Task: estimate the BEEF-vdW result for At1 I1 Pb1 [Cm, #8].
Answer: formation energy -0.86 eV per atom

Q: What does GGA-PBEsol give for La2YRhPd2Sn3 [Amm2]?
A: The volume is 22.2 Å³ per atom.

Q: What does mBEEF give for a (100)-oriented Bi2 Cs1 Rb1 S4 surface [C2, #5] (11.8 Å thick layer)?
A: The electron affinity is 3.09 eV.

Q: What does optPBE-vdW give for the V_Cu⁰ defect (next to 8 Al, 5 Cu and 1 Mn) in Al4 Cu3 Mn1 [P4/mmm, #123] (32-atom cell, chemical potentials of the pure elements) (remark: doubtful: it includes the strain energy of another functional's geometry)?
A: The formation energy is -0.02 eV.

Q: What does GGA-PBEsol give for the Te_O defect (2-fold site) in Ge2 In2 O7 [Fd-3m, #227] (1 of 28 replaced) (remark: doubtful: the cell isn't fully relaxed)?
A: The substitution energy is 7.30 eV.

Task: estimate the HSE06 result for the (110) surface of CoNi2Sn4 [C2/m] (7.6 Å film) (remark: doubtful: it includes the strain energy of another functional's geometry).
Answer: surface energy 1.29 J/m²

Task: estimate the PET-OMAD-S (machine-learned potential) result for C5 Ta3 V2 [I4/mmm, #139] (remark: without LO-TO splitting).
Answer: highest zone-center phonon 780 cm⁻¹

Task: estimate the GGA-PBEsol result for the Au_Fe defect (site 1 of 3) in Fe1 Ga1 [R-3m, #166] (1 of 13 replaced).
Answer: lattice constant a 12.43 Å, lattice constant c 7.664 Å, mean distance from the doped site to its 12 nearest neighbours 2.593 Å and change in volume per atom 4.346 %

Q: What does r²SCAN+SOC give for Ge3 La1 Pt6 Si1 [P-6m2, #187]?
A: The density of states within about 0.4 eV of the Fermi level is 0.376 states/eV per atom.

Task: estimate the WC result for the Y_In⁰ defect (site 1 of 2) in I6 In2 K1 Y1 [R3, #146] (30-atom cell, chemical potentials of the pure elements) (remark: doubtful: it includes the strain energy of another functional's geometry).
Answer: formation energy 0.35 eV

Task: estimate the RPA@r²SCAN result for Ca2 Pb2 S1 Te3 [I4/mmm, #139].
Answer: formation energy -1.21 eV per atom

Q: What does SevenNet-0 (machine-learned potential) give for Ti6WAl5 [Cmmm]?
A: The bulk modulus is 125 GPa.